- rhombohedral ordered Ge0.125Si0.875 (space group R-3m, rhombohedral): optB88-vdW near-Fermi-level density of states (DOS, window half-width ≈ 0.4 eV) 0.462 states/eV per atom
- monoclinic K2PbHfSe4 (space group P2/m, monoclinic), point defect V(K) (q = 0) (site 1 of 2), 32-atom simulation cell: SCAN+rVV10 computed largest eigenvalue gap in the neighborhood of the Fermi level 0.919 eV, computed HOMO-LUMO gap 0.000 eV
- Co4Cu (space group I4/m), (110) surface, 11.7 Å film: r²SCAN+rVV10 net spin moment 1.51 Bohr magnetons per atom
- monoclinic InGaAlP3 (space group Pm, monoclinic), point defect In(P) (q = 0) (next to 1 Al, 1 Ga and 2 In), 24-atom simulation cell: hybrid DFT (HSE06) computed HOMO-LUMO gap 0.000 eV
- PtSeTe (space group P21/m): vdW-DF-cx near-Fermi-level density of states (DOS, window half-width ≈ 0.4 eV) 0.349 states/eV per atom
- CdAt2, point defect At(Cd) (q = 0) in a sheet, 36-atom simulation cell: DFT (r2SCAN) ionization energy 5.54 eV
- Sn4SbAs2 (space group I-42m), (101) surface, 10.5 Å film: DFT (PBEsol) work function 4.39 eV
- orthorhombic Mg2CdSe2Te (space group Cmc2_1, orthorhombic): PBEsol+D3 (remark: doubtful: it includes the strain energy of another functional's geometry) formation energy per atom -0.88 eV/atom